Calculated properties

1. Sr2Au4In2Ga (I4/mmm, #139): r2SCAN V/N 24.2 A^3/atom
2. TiVInC (P63mc, #186): r2SCAN V/N 14.1 A^3/atom
3. LaVON (P4/nmm): r2SCAN V/N 16.5 A^3/atom
4. K3SmNb2O8 (P-3m1): r2SCAN V/N 18.1 A^3/atom
5. Ag3Ga2Sn2 (P-1, #2): r2SCAN V/N 21.1 A^3/atom
6. TiMoCu (P4/nmm, #129): r2SCAN V/N 14.5 A^3/atom
7. ZrAgAu2 (Pmmn, #59): r2SCAN V/N 18.3 A^3/atom
8. RaAcCuTe3 (Cmcm): r2SCAN+rVV10 V/N 35.8 A^3/atom
9. U2Co3IrP4 (P-4m2, #115): r2SCAN V/N 14.5 A^3/atom
10. YVFe4 (F-43m, #216): r2SCAN V/N 14.8 A^3/atom
11. MnGeO (Imm2, #44): r2SCAN V/N 14.2 A^3/atom
12. NaBa2YTe4 (P2/m): r2SCAN+rVV10 V/N 36.6 A^3/atom
13. Ca6YSe8 (Fm-3m, #225): r2SCAN+rVV10 V/N 27.2 A^3/atom
14. Zr6CoPt2 (Amm2, #38): r2SCAN V/N 19.7 A^3/atom
15. C14H16CuN2O6 (P-1, #2): r2SCAN+rVV10 V/N 9.4 A^3/atom
16. Y3CrO6 (R-3, #148): r2SCAN+U V/N 13.4 A^3/atom